formula	space group	system	method	capacity on filling it with Li [mAh/g]
NbO	#221	element: Li	derived from the filling of voids (the only filling that fitted)	80